Task: estimate the r²SCAN result for an O atom (bonded to 2 Ga and 1 Zn; 3.23 Å from the defect) at an O vacancy (charge 0; the missing O was bonded to 2 In, 1 Ga and 1 Zn; nearest metals In at 1.9 Å, Zn at 2.0 Å, Ga at 2.0 Å, In at 2.1 Å and Zn at 3.3 Å) in InGaZnO$_{4}$ in the amorphous phase (remark: not checked against measurements; a learned potential made the glass; with the core hole its sign may differ).
Answer: O 1s binding energy shift without final-state effects, relative to the O average in the defect-free film -0.38 eV and initial-state contribution to the O 1s binding energy shift, referenced to the same atom with no defect present -0.36 eV